Computed values

| compound | space group | case | method | result |
|---|---|---|---|---|
| GeMg₄O₅ | I4/mmm | on the lattice of CdMg4O5 | r2SCAN | mean distance to the nearest neighbour 2.081 Å; mean distance from the Ge site to its 6 nearest neighbours 2.236 Å |
| MgCd2SSe2 | Cm | - | HSE06 | formation energy -1.00 eV/atom |
| Pb₂CdO₂I₂ | C2/m | - | vdW-DF3-opt2 | volume 25.4 Å³/atom |
| Sn₅STe₄ | R3m | - | r2SCAN | volume 31.2 Å³/atom |